DFT results

interstitial H near the interface of monoclinic HfO2(001) on amorphous SiO2, 0.2 Å into the amorphous SiO2 from interface 2, bonded to 1 O at charge +2, bonded to 1 Hf + 1 Si at charge -1 by HISS (remark: one site in one model; the same calculation in HSE06 missed its lab check) -> CTL (+2/+1) relative to the m-HfO2 VBM 0.12 eV, CTL (+1/-1) relative to the m-HfO2 VBM 4.84 eV